Computed values

Task: estimate the r2SCAN+rVV10 result for the reaction O-H* + FeCp2 → O-Fe(C5H5)* + CpH (first ligand exchange) on silanol-terminated SiO2(101) in the α-cristobalite structure, αOH = 4.9 OH/nm² (single silanols only) (surface supercell of 1.63 nm²) (remark: this method missed its lab check on barriers; a higher saddle may lie on the way; a spin crossing wasn't calculated; a structure isn't fully relaxed; its electronic state is in doubt; the path was followed in a higher electronic state).
Answer: Ea from the adsorbed state 2.22 eV, apparent activation energy (TS relative to the separated reactants) 1.48 eV, reverse barrier from the adsorbed products 1.00 eV and ΔE‡_overall, largest rise from any state to a subsequent one, desorption step included 2.22 eV